Computed values

HSE06 run on Mg₂Pd₃Sb, (112̄0) slab, thickness ≈ 9 Å, indices referred to the ordered cell, Cd substituted for the outermost Mg finished: vacuum work function = 4.40 eV
AM05 run on Rb2InBiI6 (space group R3) finished: harmonic average of the effective mass of holes over crystal directions = 0.113 m₀
SCAN+rVV10 run on Ca₂Ni₃As₄ (space group P4mm), Pb(As) (5-fold site), substituted fraction x = 1/16 (remark: doubtful: it includes the strain energy of another functional's geometry) finished: substitution energy = 1.31 eV
HSEsol run on Cu3Au-type VIr₃ finished: density of states within about 0.4 eV of the Fermi energy = 0.355 states/eV per atom
r²SCAN run on Ca3FeN3 (space group Cmcm), (010) surface, 9.9 Å film finished: surface energy = 0.77 J m⁻²
MACE-MPA-0 (machine-learned potential) run on YPd₂Ge₂ (space group I4/mmm) finished: cell volume per atom = 18.5 Å3/atom
PET-MAD-S 1.6 (machine-learned potential) run on La₃YSc₄Pt₈ (space group I4/mmm) finished: transverse sound velocity vt of the polycrystalline aggregate = 1.564 km s⁻¹, elastic-constant Debye temperature TD = 192.3 K
rMS-RPBEl run on Cu₃Ni₃Sn₂ (space group Pm) finished: density of states within about 0.4 eV of the Fermi energy = 0.507 states/eV per atom
HSE06 run on AgTl₂AsSe₄ (space group P1), Hᵢ[0], 32-site supercell, all Δμ = 0 relative to the elemental phases (remark: doubtful: it includes the strain energy of another functional's geometry) finished: formation energy = 1.45 eV
r²SCAN run on CdZn₅SeTe₅ (space group P3m1), Cuᵢ[0], 36-atom host supercell (remark: doubtful: the moment doesn't fit the electron count, so bands are partly filled on this k-mesh) finished: net magnetic moment of the simulation cell (spin only) = 0.750 μ_B, highest spin moment of any atom = 0.078 μ_B
EV93 run on Cu₃SiTe₄ (space group I4̄2m) finished: density of states within about 0.4 eV of the Fermi energy = 0.461 states/eV per atom
PBEsol run on (010) In₄AlAsSb₄ surface (space group Imm2), slab thickness = 9.0 Å finished: valence band maximum below the vacuum level = 4.62 eV